* rhombohedral ZrSrN$_{2}$ (#166): r²SCAN dE_g/dP -8.2 meV/GPa, calculated hydrostatic deformation potential of the gap (dE_g/dlnV) 1.34 eV, calculated logarithmic volume derivative of the minimum direct bandgap 1.89 eV, inverse volume compressibility 162 GPa
* tetragonal RuMn$_{3}$La$_{4}$Si$_{4}$ (#115): r²SCAN g(E$_{F}$) 0.54 per eV per atom